Simulation summary

| Formula | Space group | System | Method | Remark | Result |
|---|---|---|---|---|---|
| cubic PbGe | #216 | - | PBEsol | - | density of states N(E) averaged over approximately EF ± 0.2 eV 0.168 states/eV per atom; mean magnitude of the group velocity on the Fermi surface 8.331 10⁵ m/s |
| CsCl-type SiRu | #221 | - | AM05 | - | density of states N(E) averaged over approximately EF ± 0.2 eV 0.114 states/eV per atom |
| tetragonal Ag2Cd | #139 | +0.75% biaxial strain parallel to (001) | WC | - | density of states N(E) averaged over approximately EF ± 0.2 eV 0.286 states/eV per atom |
| ZrTiN2 | P-6m2 | - | r²SCAN+rVV10 | - | density of states N(E) averaged over approximately EF ± 0.2 eV 0.263 states/eV per atom |
| hexagonal Ti2P4Se | #187 | - | PBE | - | density of states N(E) averaged over approximately EF ± 0.2 eV 0.595 states/eV per atom |
| monoclinic AgCu2Ge | #6 | fixed AgCu2Sn cell | TPSS | - | density of states N(E) averaged over approximately EF ± 0.2 eV 0.303 states/eV per atom |
| orthorhombic HfZrNb2Si4 | #47 | - | optB86b-vdW | - | density of states N(E) averaged over approximately EF ± 0.2 eV 0.498 states/eV per atom |
| cubic Mg2PdAl | #216 | - | vdW-DF | - | density of states N(E) averaged over approximately EF ± 0.2 eV 0.254 states/eV per atom; mean magnitude of the group velocity on the Fermi surface 10.68 10⁵ m/s |
| trigonal CoPdNi | #156 | - | LDA | - | density of states N(E) averaged over approximately EF ± 0.2 eV 1.226 states/eV per atom; mean magnitude of the group velocity on the Fermi surface 3.024 10⁵ m/s; spin polarisation of the electronic states near the Fermi level -69.89 %; largest local magnetic moment (spin contribution) 1.780 Bohr magnetons |
| tetragonal In2NSb | #115 | - | PBE+D3(BJ) | doubtful | density of states N(E) averaged over approximately EF ± 0.2 eV 0.422 states/eV per atom; mean magnitude of the group velocity on the Fermi surface 5.319 10⁵ m/s |
| hexagonal WP | #187 | at p = 2.5 GPa | optB86b-vdW | - | density of states N(E) averaged over approximately EF ± 0.2 eV 0.382 states/eV per atom; mean magnitude of the group velocity on the Fermi surface 6.779 10⁵ m/s |
| tetragonal SnCd3Se2Te2 | #99 | - | LDA | - | density of states N(E) averaged over approximately EF ± 0.2 eV 0.284 states/eV per atom |
| tetragonal AuCuAl4 | #97 | +2% axial strain in the [001] direction | PBE | - | density of states N(E) averaged over approximately EF ± 0.2 eV 0.354 states/eV per atom |
| orthorhombic Ag2CuSn | #25 | -1% axial strain in the [010] direction | PBE | - | density of states N(E) averaged over approximately EF ± 0.2 eV 0.277 states/eV per atom; elastic strain energy 0.164 meV atom⁻¹; σ (uniaxial, tension positive) -0.568 GPa |
| hexagonal HfZr | #187 | +1% biaxial strain parallel to (0001) | PBEsol | - | density of states N(E) averaged over approximately EF ± 0.2 eV 0.895 states/eV per atom; mean magnitude of the group velocity on the Fermi surface 3.155 10⁵ m/s; elastic strain energy 2.641 meV atom⁻¹; mean biaxial stress (tension positive) 1.797 GPa |
| trigonal PtSe2 | #164 | fixed PtS2 cell | PBE+D3(BJ) | - | density of states N(E) averaged over approximately EF ± 0.2 eV 0.279 states/eV per atom; arithmetic mean of the Voigt and Reuss shear moduli 62.25 GPa; polycrystalline Young's modulus (Hill) 163.6 GPa; stiffness matrix element C11 267.7 GPa; stiffness matrix element C12 119.4 GPa; stiffness matrix element C13 112.4 GPa |